According to PBEsol ΔSCF on r²SCAN+rVV10 geometries, a surface O atom (bonded to H and Si, and to Hf of the adsorbate; level with the adsorbate-free surface's top heavy atom) beside the adsorbed product of the step O-Hf(NEt2)3* + H2O → O-Hf(NEt2)2(OH)* + HNEt2 (earlier: Hf(NEt2)4 binds at O-H and loses NEt2 as HNEt2) on α-cristobalite SiO2(101) with 4.9 single silanols per nm² (coverage 0.61 per nm²) (remark: its lab check passed, but had no case like this; the product may have lower forms) has an E_B(O 1s) (adsorbate-free surface E_vac = 0, calibrated to one experimental line) of 538.71 eV and a ΔBE(O 1s) vs. the substrate peak of 0.77 eV.